DFT results

Within r2SCAN+rVV10, a CuSe2O5(1 0 0) slab (C2/c, #15) (Se termination above 2 O, from the bulk band edges) is found to have a valence band maximum below the vacuum level of 5.88 eV.

The (10-12) surface of SiC (P63mc) (ending in C over Si (out of SiC), C, C, half a plane of Si, Si (out of SiC), SiC (out of SiC2), C, C, 2 Si, Si (out of SiC), 2 C, C, Si, 2 Si (out of Si2C) and SiC, from the bulk band edges) was studied in DFT-r2SCAN, where its valence band maximum below the vacuum level equals 6.21 eV. Measurements on SiC (phase not stated) find an ionisation energy of 6.5 eV (approximate value).

Within DFT-HSE06, the (1110) surface of Hg2Cd2ZnTe5 (I-4m2) (ending in Hg2Cd2ZnTe5 over Hg2Cd2ZnTe5, from the bulk band edges) is found to have a valence band maximum below the vacuum level of 5.41 eV.

Within DFT-r2SCAN, the (110) surface of InAlN2 (Pmc21) (ending in InAlN2 over InAlN2, from the bulk band edges) is found to have a valence band maximum below the vacuum level of 5.49 eV.

Within r2SCAN+rVV10, the (010) surface of C24H24Cl6Cu2N4O8 (P-1) (ending in H (out of CH2) over H (out of CH), C (out of CH2), H (out of CH), Cl (out of HCl), CO (out of C3OH), half a plane of H, Cl (out of N2Cl) and C, from the bulk band edges) is found to have a valence band maximum below the vacuum level of 5.60 eV.

Within DFT-HSE06, a Rb2CrF5(1 0 1) slab (Pnma, #62) (Rb termination above 2 F, from the bulk band edges) is found to have a valence band maximum below the vacuum level of 6.79 eV.

The (001) surface of Ca2CrTaO6 (P21/c) (ending in Ca2O2 over 2 O, from the bulk band edges) was studied in r2SCAN+U, where its valence band maximum below the vacuum level equals 3.73 eV.

Within DFT-r2SCAN, an Y2Mo4O15(0 1 1) slab (P21/c, #14) (O termination above 2 O, from the bulk band edges) is found to have a valence band maximum below the vacuum level of 8.14 eV.

an ordered In0.125Ga0.875As(1 1 0) slab (F-43m, #216) (InGa3As4 termination above Ga4As4, from the bulk band edges) was studied in DFT-HSE06, where its valence band maximum below the vacuum level equals 5.22 eV.

Within r2SCAN+U+rVV10, a Rb3Mn2Cl7(1 0 1) slab (I4/mmm, #139) (half a plane of Rb termination above Cl, Rb and Cl, from the bulk band edges) is found to have a valence band maximum below the vacuum level of 6.02 eV.

Within r2SCAN+U, a WMo2O6(0 0 1) slab (P42/mnm, #136) (Mo termination above 2 O, from the bulk band edges) is found to have a valence band maximum below the vacuum level of 3.68 eV.

Within DFT-HSE06, a Bi3AsSe3(1 0 -1) slab (P21/m, #11) (Se termination above Se and Bi, from the bulk band edges) is found to have a valence band maximum below the vacuum level of 5.51 eV.